[r2SCAN meta-GGA] orthorhombic V12AlSn2Sb (Pmmm, No. 47): principal EFG component V_zz at the Sb site = 2.39 ×10²¹ V/m², EFG asymmetry parameter η at the Sb site = 0.28, magnitude of e²qQ/h at the Sb site = 31.4 MHz, max. NQR freq. (Sb) = 9.27 MHz
[r2SCAN meta-GGA] La6Rh2IrPt (R3): average volume of lanthanum atoms by Bader partitioning = 28.1 Å3, average volume of rhodium atoms by Bader partitioning = 32.1 Å3, average volume of iridium atoms by Bader partitioning = 34.3 Å3, average volume of platinum atoms by Bader partitioning = 34.6 Å3
[r2SCAN+rVV10] Rb2K2P3 (Cmcm): theoretical energy gap = 0.3 eV
[HSE06 hybrid DFT] monoclinic Cs2NbF6 (C2/m, No. 12): maximum absolute site-projected moment within Nb spheres = 0.48 μ_B